When Mo1 Pt2 in No. 71 is calculated with r2SCAN meta-GGA (remark: not checked against measurements; the lattice has imaginary phonons at 295 K in one or more functionals), the SF,open/SF,total is 95 % and the closed hole pocket share of the Fermi surface area is 5 %. We ran r2SCAN meta-GGA on B2 Mo3 in No. 127 (remark: not checked against measurements) and found that its SF,open/SF,total is 82 %, its fraction of the total Fermi surface area in closed electron pockets is 14 % and its closed hole pocket share of the Fermi surface area is 4 %. When Cu1 Ni2 Ti1 in No. 59 (cell chosen so that a < b) is calculated with r2SCAN meta-GGA (remark: not checked against measurements), the SF,open/SF,total is 83 %, the fraction of the total Fermi surface area in closed electron pockets is 11 % and the closed hole pocket share of the Fermi surface area is 6 %. We ran r2SCAN meta-GGA on Al5 Mo1 in No. 167 (remark: not checked against measurements) and found that its SF,open/SF,total is 97 % and its fraction of the total Fermi surface area in closed electron pockets is 3 %. When Ti₂AlC MAX phase is calculated with r2SCAN meta-GGA (remark: not checked against measurements), the SF,open/SF,total is 86 % and the fraction of the total Fermi surface area in closed electron pockets is 14 %. We ran r2SCAN meta-GGA on L12 scandium trialuminide in No. 221 (remark: not checked against measurements) and found that its SF,open/SF,total is 65 % and its fraction of the total Fermi surface area in closed electron pockets is 35 %. We ran r2SCAN meta-GGA on Hf1 Mo2 in No. 227 (remark: not checked against measurements) and found that its SF,open/SF,total is 56 % and its closed hole pocket share of the Fermi surface area is 44 %. We ran r2SCAN meta-GGA on Cu2 Si2 Sr1 in No. 139 (remark: not checked against measurements) and found that its SF,open/SF,total is 89 % and its closed hole pocket share of the Fermi surface area is 11 %. We ran r2SCAN meta-GGA on IrO2 in P42/mnm (remark: not checked against measurements) and found that its SF,open/SF,total is 100 %. We ran r2SCAN meta-GGA on AlB2-type VB2 in P6/mmm (remark: not checked against measurements) and found that its SF,open/SF,total is 89 % and its fraction of the total Fermi surface area in closed electron pockets is 11 %. We ran r2SCAN meta-GGA on Li5Ni3N3 in P-62m (remark: not checked against measurements) and found that its SF,open/SF,total is 100 %. We ran r2SCAN meta-GGA on PtPb in P63/mmc (remark: not checked against measurements) and found that its SF,open/SF,total is 95 % and its fraction of the total Fermi surface area in closed electron pockets is 5 %.